DFT results

amorphous Si3N4 surface with 4.3 NH2 nm⁻² and 4.3 NH nm⁻², reaction [C6H4N3]* + Ru(EtCp)2 → EtCp* + [C6H4N3]Ru(EtCp) (Ru(EtCp)2 = bis(ethylcyclopentadienyl)ruthenium) at a full inhibitor layer of benzotriazole (bound by benzotriazole + NH2* → C6H4N3* + NH3; 3.4 per nm²), 1.16 nm² supercell, gas pressure 10 Pa; transition-state theory on r²SCAN+rVV10 (remark: not checked against measurements; from a constrained structure, not a true saddle; its edge-sharing tetrahedra may be unusually reactive; one patch of a glass that a learned potential made; the final products' energy is unknown; the slab has a lower form; with estimated vibrations); base-10 logarithm of the per-site net rate in s⁻¹ at 150 °C, assuming no competing reactions -96.3; base-10 logarithm of the per-site net rate in s⁻¹ at 250 °C, assuming no competing reactions -78.2; base-10 logarithm of the per-site net rate in s⁻¹ at 350 °C, assuming no competing reactions -65.8
bare (0001) face of ruthenium, reaction MoCl5 → MoCl4* + Cl* at a full inhibitor layer of bis(dimethylamino)dimethylsilane (bound by SiMe2(NMe2)2 → SiC6H17N2* + ½ H2; 1.9 per nm²), 1.57 nm² supercell, gas pressure 10 Pa; transition-state theory on rev-vdW-DF2//r²SCAN+rVV10 (remark: not checked against measurements; an unconfirmed saddle; the adsorbed precursor is ionized, so this holds only at about one per cell; the inhibitors move aside, over an unknown barrier; with estimated vibrations); base-10 logarithm of the per-site net rate in s⁻¹ at 250 °C, assuming no competing reactions 4.1; base-10 logarithm of the per-site net rate in s⁻¹ at 400 °C, assuming no competing reactions 4.1; base-10 logarithm of the per-site net rate in s⁻¹ at 550 °C, assuming no competing reactions 4.0
amorphous HfO2 film surface with an areal OH density of 6.7/nm², reaction O-H* + HfCp(NMe2)3 → O-Hf(C5H5)(NMe2)2* + HNMe2 (HfCp(NMe2)3 = (cyclopentadienyl)tris(dimethylamido)hafnium) at a full inhibitor layer of butyltrihydroxysilane (bound by Si(nBu)(OH)3 + OH* → SiC4H11O3* + H2O; 4.2 per nm²), less one molecule per cell,, 1.19 nm² supercell, gas pressure 10 Pa; transition-state theory on r²SCAN+rVV10 (remark: not checked against measurements; a lower path may exist; from a constrained structure, not a true saddle; one patch of a glass that a learned potential made; the final products' energy is unknown; the reference layer relaxed to a lower form; with estimated vibrations); base-10 logarithm of the per-site net rate in s⁻¹ at 150 °C, assuming no competing reactions -49.2; base-10 logarithm of the per-site net rate in s⁻¹ at 250 °C, assuming no competing reactions -41.2; base-10 logarithm of the per-site net rate in s⁻¹ at 350 °C, assuming no competing reactions -35.7
Cu2O(100) with 5.6 bridging OH per nm² (a model of copper's native oxide), reaction C3H9Si* + H2O → C3H10OSi + H* at a full inhibitor layer of (dimethylamino)trimethylsilane (bound by SiMe3(NMe2) + H* → SiC3H9* + C2H7N; 2.8 per nm²), 1.43 nm² cell, gas at 10 Pa; transition-state theory on HSE06-D3(BJ)//r²SCAN+rVV10 (remark: r2SCAN+rVV10 missed its lab check on layers' densities and losses; with estimated vibrations); base-10 logarithm of the per-site net rate in s⁻¹ at 150 °C, assuming no competing reactions -12.8; base-10 logarithm of the per-site net rate in s⁻¹ at 250 °C, assuming no competing reactions -9.8; base-10 logarithm of the per-site net rate in s⁻¹ at 350 °C, assuming no competing reactions -7.7; base-10 logarithm of the per-site net rate in s⁻¹ at 450 °C, assuming no competing reactions -6.1